Computed values

r2SCAN meta-GGA predicts that CaRhIr (Cmcm, No. 63) has a cell volume per atom of 18 A^3/atom.
r2SCAN meta-GGA gives the W2ReC3(10-10) surface (R32, No. 155) a surface energy σ of 3.8 J m⁻².
Boltzmann equation in PET-OMat, on a structure that the potential relaxed and DFT didn't gives Mg3VO4 (Pm-3m, No. 221) (temperature: 300) (remark: without scattering by spins) a b-axis lattice thermal conductivity at 300 K (machine-learned interatomic potential, phonon BTE) of 26.89 W/m·K and a lattice thermal conductivity κL in the c direction at 300 K from the phonon BTE with a machine learning interatomic potential of 26.89 W/m·K.
Boltzmann equation in r2SCAN+U predicts that ZnNi2O4 (I41/a) (temperature: 300) (remark: without scattering by spins) has a directionally averaged κL at 300 K (BTE, r2SCAN+U) of 21.62 W/m·K, a lowest directional κL at 300 K (r2SCAN+U, phonon BTE) of 20.77 W/m·K and a κL,max/κL,min at 300 K from the r²SCAN+U phonon BTE of 1.12.
r2SCAN+U gives NiGe(BO3)2 (R-3, No. 148) (temperature: 300) (remark: without scattering by spins) a phonon thermal conductivity κph in the direction where it is highest, from the Boltzmann equation with r2SCAN+U at 300 K of 23.22 W/m·K, an average κL at 300 K without isotope scattering (r2SCAN+U, phonon BTE) of 21.93 W/m·K, an a-axis lattice thermal conductivity κ_lat at 300 K (r2SCAN+U, phonon BTE) of 23.22 W/m·K, a κ_lat,b (300 K, BTE, r²SCAN+U) of 23.22 W/m·K and a r²SCAN+U Boltzmann transport lattice thermal conductivity κ_lat along [001] at 300 K of 17.07 W/m·K.
Boltzmann equation in the hybrid HSE06 gives cristobalite-type BPO4 (I-4, No. 82) (temperature: 300) an orientationally averaged κph at T = 300 K from the BTE with HSE06 force constants of 49.63 W/m·K, a HSE06 lattice thermal conductivity along the least conductive direction at 300 K of 42.9 W/m·K, an anisotropy factor κ_lat(max)/κ_lat(min) at T = 300 K from the BTE with the HSE06 hybrid functional of 1.23, an average phonon linewidth-to-frequency ratio at 300 K from the Boltzmann transport equation with HSE06 of 0.70 % and a relative weight of the Wigner coherence term in κ_lat at 300 K (BTE with the HSE06 hybrid functional) of 0.41 %.
r2SCAN+rVV10 gives Cs2CdGeTe4 (C2, No. 5) a cell volume per atom of 41 A^3/atom.
r2SCAN+U gives Co2Ga2TiO8 (C2/m, No. 12) a formation energy from the elements of -2.0 eV/atom.